| Crystal | Space group | System | Theory | Remark | Result |
|---|---|---|---|---|---|
| GaInAl₂N₄ | Cm, #8 | - | DFT-PBE | - | mean electron effective mass 0.19 electron masses |
| BiSb5Se3Te6 | Cm | - | PBE+D3(BJ) | - | formation energy -0.21 eV per atom |
| Al₃YN₄ | Cmmm, #65 | - | vdW-DF-cx | - | volume 10.1 Å³ per atom |
| Al₂YN₃ | P3̄m1, #164 | zirconium-for-aluminum substitution, 1 in 8 | PET-OMat-S+D3(BJ) (machine-learned potential) | - | substitution energy -1.08 eV |
| NbTa₂C₃ | P3̄m1, #164 | (101̄0)-oriented surface, 5.4 Å film | DFT (LDA) | doubtful: it includes the strain energy of another functional's geometry | surface energy 3.96 J/m² |
| gadolinium mononitride | Fm3̄m, #225 | (001)-oriented surface, 12.2 Å film | DFT (LDA) | doubtful | work function 3.12 eV |
| Zr₂Cu | I4/mmm, #139 | (110)-oriented surface, 4.5 Å film | DFT-PBEsol | - | mean distance to the nearest neighbour 2.615 Å; distance between the film's outermost nuclei 2.081 Å; shortest distance between two atoms 2.615 Å |
| HgCd₂Te₃ | I4̄m2, #119 | - | DFT-r2SCAN | - | lattice constant a 4.652 Å; lattice constant c 19.61 Å |
| SnZnMgSiN₄ | I4̄, #82 | - | DFT-PBE | - | lattice constant a 4.703 Å; lattice constant c 8.886 Å; density 4.942 g/cm³; mean distance to the nearest neighbour 1.890 Å; mean distance from Mg to its 4 nearest neighbours 2.113 Å; mean distance from Zn to its 4 nearest neighbours 2.068 Å |
| RbKAl2F8 | Cmmm | neutral F vacancy (site 1 of 3), 24-atom cell | DFT-PBEsol | - | mean outward shift of the defect site's first shell of neighbours -0.013 Å; largest shift of a host atom 0.105 Å |
| ordered Hf₀.₅Zr₀.₅O₂ | P2₁, #4 | (100)-oriented surface, 10.2 Å film | DFT-PBEsol | doubtful: it includes the strain energy of another functional's geometry | surface energy 1.66 J/m² |
| Sn2SSe3 | P21/m | - | r2SCAN+D3(BJ) | doubtful | hole mass (harmonic mean over directions) 0.685 m_e |
| NaCuCl2 | P3m1 | - | r2SCAN+D3(BJ) | doubtful | hole mass (harmonic mean over directions) 1.436 m_e |
| TiVO4 | P1 | neutral V vacancy, 36-atom cell | DFT-PBEsol | doubtful | density of states within about 0.4 eV of the Fermi level 0.138 states/eV per atom; spin polarisation near the Fermi level 45.68 % |
| ordered GaSe₀.₇₅S₀.₂₅ | P3m1, #156 | neutral selenium vacancy (site 3 of 3), under -2.4% of biaxial strain in the (0001) plane, 32-atom cell | PBE+D3(BJ) | - | mean outward shift of the defect site's first shell of neighbours -0.236 Å; largest shift of a host atom 0.246 Å |
| 3R-molybdenum(IV) selenide | - | sheet, 1 layer | optB88-vdW | - | electron affinity 4.16 eV |
| Bi₂NiPd | P3̄m1, #164 | - | DFT-PBEsol | - | bulk modulus 102 GPa |
| ordered GeS₀.₅Se₀.₅ | P2₁/m, #11 | - | rev-vdW-DF2 | - | formation energy -0.31 eV per atom |
| NbRu₂TiO₈ | Cmmm, #65 | neutral oxygen vacancy (next to 1 Nb, 1 Ru and 1 Ti), 24-atom cell, from the pure elements | DFT-PBEsol | doubtful | formation energy 4.45 eV |
| cubic cobalt monogermanide | - | neutral germanium vacancy, 32-atom cell | DFT-PBEsol | doubtful: the result may have an error that comes from the set-up or the analysis | mean outward shift of the defect site's first shell of neighbours -0.034 Å |
| PtCrTe₂ | P3̄m1, #164 | - | DFT-PBEsol | - | volume 21.1 Å³ per atom |
| tungsten digermanide | I4/mmm, #139 | - | DFT-r2SCAN | - | volume 15.1 Å³ per atom |
| SnVO₄ | Cmmm, #65 | neutral oxygen vacancy (next to 1 Sn and 2 V), 24-atom cell | DFT (LDA) | doubtful | density of states within about 0.4 eV of the Fermi level 0.475 states/eV per atom |
| chromium difluoride | P2₁/c, #14 | - | DFT-PBEsol | - | net magnetic moment 1.33 μB per atom |